Simulation summary

ZnInGaSeS3 in P1; r2SCAN meta-GGA; energy above the convex hull: 12 meV per atom; atomization energy per atom: 3.42 eV atom⁻¹; crystallographic density Dx: 4.27 g/cm3
Ba2BiIrO6 in Fm-3m; r2SCAN meta-GGA (remark: has imaginary modes; without LO-TO splitting); highest-frequency Γ mode without LO–TO splitting: 720 cm-1
Sr3YRhO6 in R-3c, at 600 K; r2SCAN meta-GGA; upper cut-off frequency enclosing 50% of the integrated spectral thermal conductivity κ(ω): 76 cm-1; upper cut-off frequency enclosing 90% of the integrated spectral thermal conductivity κ(ω): 208 cm-1
spinel Mg2GeO4, conduction electrons; r2SCAN + spin-orbit coupling; Seebeck coefficient α for a doping density of 1e+18/cm³ at 300 K: -359 μV K⁻¹; Seebeck coefficient α for a doping density of 1e+19/cm³ at 300 K: -174 μV K⁻¹; Seebeck coefficient α for a doping density of 1e+20/cm³ at 300 K: -50 μV K⁻¹